Computed values

baddeleyite-type hafnium dioxide, pair made of substitutional titanium on the hafnium site and a nitrogen interstitial, net charge +3 e by r²SCAN -> atoms-in-molecules (AIM) charge of one oxygen atom 2.4 Å from the defect's center -1.32 e, atoms-in-molecules (AIM) charge of one oxygen atom 3.1 Å from the defect's center -1.31 e, atoms-in-molecules (AIM) charge of one hafnium atom 3.3 Å from the defect's center 2.67 e, atoms-in-molecules (AIM) charge of one oxygen atom 3.3 Å from the defect's center -1.31 e, atoms-in-molecules (AIM) charge of one hafnium atom 3.5 Å from the defect's center 2.64 e, atoms-in-molecules (AIM) charge of one oxygen atom 3.7 Å from the defect's center -1.28 e
monoclinic ZrO2 (P21/c), Au on Zr's site, charge +1, atom: O with 1 Au at 1.98 Å and 2 Zr at 2.12 to 2.15 Å, 2.0 Å from the defect by r²SCAN -> net Bader charge on O in the ground state -1.03 e, Bader charge difference Δq of O (defective minus pristine crystal) 0.27 e